| Formula | Functional | Computed band gap of the bottom layer [eV] | Computed band gap of the top layer [eV] |
|---|---|---|---|
| ZrS2 on Mo0.25W0.75S2 | HSE06 with r²SCAN's spin-orbit shift | 2.05 | 1.98 |
| bilayer with YOI on top of ZrNI | HSE06 with r²SCAN's spin-orbit shift | 1.17 | 4.44 |
| MoSe2 on Cu2WS4 | HSE06 with r²SCAN's spin-orbit shift | 2.48 | 1.79 |
| bilayer with BiTeCl on top of MoSi₂N₄ | HSE06 with r²SCAN's spin-orbit shift | 2.40 | 1.54 |
| bilayer with HfS₂ on top of MoₓW₁₋ₓSe₂ (x = 0.5) | HSE06 with r²SCAN's spin-orbit shift | 1.76 | 2.01 |
| bilayer with MgI₂ on top of PdS₂ | HSE06 with r²SCAN's spin-orbit shift | 2.21 | 4.25 |
| bilayer with CaFI on top of WS₂ | HSE06 with r²SCAN's spin-orbit shift | 2.04 | 5.25 |
| bilayer with WSeTe on top of PbFI | HSE06 with r²SCAN's spin-orbit shift | 2.77 | 1.49 |